Calculated properties

- AlN (space group P63mc), N vacancy at the threading mixed (a+c) dislocation, Burgers vector 1/3⟨11-23⟩, line along [0001], glide plane (1-100), lowest core structure found, one defect per 10.0 Å of line: r2SCAN separation between the most favourable binding site and the centre of the dislocation core in charge state +1 4.1 angstrom, percentage excess in Voronoi volume, in the pristine core, at its preferred site in charge state +1 3.4 %
- amorphous indium gallium zinc oxide with an atomic ratio of In:Ga:Zn = 1:3:2, Zn atom (bonded to 4 O at 1.90 to 1.98 Å), defect-free, quenched sample 1: r2SCAN with semicore states (remark: such values missed their lab check; a learned potential made the glass) ⁶⁷Zn quadrupolar coupling constant C_Q -15.8 MHz
- cobalt at the Σ5 (210)[001] symmetric tilt grain boundary in fcc rhodium, one solute atom per 0.81 nm²: r2SCAN (remark: not checked against measurements; the host has moments that may be an artifact) solute energy at the fracture surface, left in place after cleavage, relative to substitutional solution in bulk Rh (negative = segregates) -0.07 eV
- O at the coherent Σ3 (112)[1$\bar{1}$0] twin STGB of Mo (bcc), interstitial, 1.37 solute atoms per nm²: r2SCAN minimum O-Mo distance 2.03 angstrom, Bader charge q$_B$ of the O impurity -1.29 e, dilation normal to the GB plane relative to the clean GB 0.07 angstrom